Q: What does r²SCAN give for CaMn₂Si₄O₁₂ (space group C2, No. 5)?
A: The lattice constant a is 9.492 Å, the lattice constant b is 8.638 Å, the lattice constant c is 5.353 Å, the density is 3.552 g/cm³, the mean distance to the nearest neighbour is 1.685 Å and the β of the conventional cell is 104.6 °.

Task: estimate the PBE+U result for sodium calcium chromium fluoride (Na₂CaCrF₇) (space group Ima2, No. 46).
Answer: lattice constant a 11.16 Å, lattice constant b 7.649 Å and lattice constant c 7.884 Å

Task: estimate the PBE+D3(BJ) result for HfSnS2Se2 (space group P3m1) (-1.5% biaxial strain in the (0001) plane).
Answer: lattice constant a 3.651 Å, lattice constant c 11.99 Å, density 6.231 g/cm³, mean distance to the nearest neighbour 2.597 Å, shortest distance from S to its first shell of neighbours 2.534 Å and longest distance from S to its first shell of neighbours 2.582 Å

Task: estimate the PBE result for Ni21In2P6 (space group Fm-3m).
Answer: lattice constant a 11.09 Å
Experiment gives Ni21In2P6 (Fm-3m) a = 11.112 Å (C6Cr23 type).

Q: What does PBE give for FeCoB (space group Ima2) (-1% biaxial strain in the (001) plane)?
A: The lattice constant a is 4.170 Å, the lattice constant b is 5.000 Å, the lattice constant c is 5.083 Å, the density is 7.870 g/cm³, the mean distance to the nearest neighbour is 2.126 Å and the shortest distance from Fe to its first shell of neighbours is 2.153 Å.

Q: What does PBE give for Ni₂Ti₂N₃F₃ (space group R3, No. 146) ((0001) biaxial strain, ε = -1%)?
A: The lattice constant a is 5.121 Å, the lattice constant c is 14.99 Å, the density is 4.567 g/cm³, the mean distance to the nearest neighbour is 1.959 Å, the shortest distance from Ti to its first shell of neighbours is 1.911 Å and the longest distance from Ti to its first shell of neighbours is 2.084 Å.

Q: What does PBEsol give for TiWO5 (space group Pm) (-2.4% uniaxial strain along [001])?
A: The lattice constant a is 6.167 Å, the lattice constant b is 3.709 Å, the lattice constant c is 7.159 Å, the density is 6.328 g/cm³, the mean distance to the nearest neighbour is 1.862 Å and the shortest distance from W to its first shell of neighbours is 1.777 Å.

Task: estimate the PBEsol result for the Ti-Nb-Co compound TiNbCo₄ (space group F4̄3m, No. 216) ((111) biaxial strain, ε = +3.6%).
Answer: lattice constant a 6.718 Å, density 8.266 g/cm³, mean distance to the nearest neighbour 2.446 Å, shortest distance from Nb to its first shell of neighbours 2.713 Å, longest distance from Nb to its first shell of neighbours 2.933 Å and strain normal to the (111) plane -2.317 %

Task: estimate the PBE result for Sc3Ta3Bi2 (space group Amm2) (at 2 GPa).
Answer: lattice constant a 5.012 Å, lattice constant b 6.193 Å, lattice constant c 10.78 Å, density 10.88 g/cm³, mean distance to the nearest neighbour 2.940 Å and mean distance from the Ta site to its first shell of neighbours 3.015 Å

Q: What does PBEsol give for MgSiO3 (space group Cm) (remark: doubtful)?
A: The lattice constant a is 12.18 Å and the lattice constant c is 5.988 Å.

Q: What does PBE+D3(BJ) give for Be₃CS (space group P3m1, No. 156) ((0001) biaxial strain, ε = -3.6%)?
A: The lattice constant a is 3.010 Å, the lattice constant c is 5.900 Å, the density is 2.550 g/cm³, the mean distance to the nearest neighbour is 1.864 Å, the shortest distance from Be to its first shell of neighbours is 1.820 Å and the strain normal to the (0001) plane is -1.796 %.

Q: What does PBEsol give for Hf9W4S (space group P63/mmc) (-2% biaxial strain in the (0001) plane)?
A: The lattice constant a is 8.412 Å, the lattice constant c is 8.661 Å, the density is 14.85 g/cm³, the mean distance to the nearest neighbour is 2.690 Å, the shortest distance from Hf to its first shell of neighbours is 2.629 Å and the longest distance from Hf to its first shell of neighbours is 3.212 Å.

Task: estimate the PBE result for Y₂Ni₃Ge₃Si₂ (space group Ibam, No. 72).
Answer: lattice constant a 9.734 Å, lattice constant b 11.36 Å and lattice constant c 5.782 Å

Task: estimate the LDA result for cuprite (red copper oxide).
Answer: lattice constant a 4.167 Å, density 6.570 g/cm³ and mean distance to the nearest neighbour 1.804 Å
In the lab, it shows a = 4.263 Å and a density of 6 g/cm³ (cubic, 298 K).

Task: estimate the PBEsol result for strontium scandium niobium oxide (Sr₂ScNbO₆) (space group Pmm2, No. 25).
Answer: lattice constant a 4.025 Å, lattice constant b 8.079 Å, lattice constant c 4.071 Å, density 5.133 g/cm³ and mean distance to the nearest neighbour 2.097 Å

Task: estimate the PBEsol result for cadmium mercury zinc telluride (CdHgZnTe₃) (space group P3m1, No. 156) ((0001) biaxial strain, ε = -2.4%).
Answer: lattice constant a 4.386 Å, lattice constant c 11.23 Å, density 6.755 g/cm³, mean distance to the nearest neighbour 2.699 Å, shortest distance from Zn to its first shell of neighbours 2.620 Å and longest distance from Zn to its first shell of neighbours 2.661 Å